Task: estimate the r2SCAN result for a Si vacancy near the HfSiO4/Si(001) interface (8.6 Å into the silicon beneath its HfSiO4-covered top (001) surface (interface 1), position bonded to 4 Si) (remark: one site in one model; one charge is only metastable; the defect moves or rebonds away from this site; not converged with the cell's size; the same calculation in HSE06 missed its lab check).
Answer: transition level above valence band of Si (-1/-2) 0.79 eV

Task: estimate the HISS result for an ordinary bond between two Si atoms with extra N close to where SiO2 meets the (001) face of silicon (interface model 3) (located in Si, interface 1 at a distance of 1.6 Å) (remark: one site in one model; one charge is only metastable; the defect moves or rebonds away from this site; its rebonding leaves an atom further out short of a bond; the same calculation in HSE06 missed its lab check).
Answer: transition level above valence band of Si (+1/0) 1.58 eV

Task: estimate the HSE06 result for interstitial O near the Si(001)/HfO2 interface (interface 2, lower Si (001) face/HfO2, 0.6 Å on the Si side, 2 Si coordination for charge +2, 2 Si coordination for charge 0) (remark: one site in one model; one charge is only metastable; this method missed its lab check).
Answer: transition level above valence band of Si (+1/0) -0.32 eV, transition level below conduction band of Si (+1/0) 1.45 eV, transition level above valence band of amorphous HfO2 (+1/0) 2.54 eV and transition level below conduction band of amorphous HfO2 (+1/0) 3.02 eV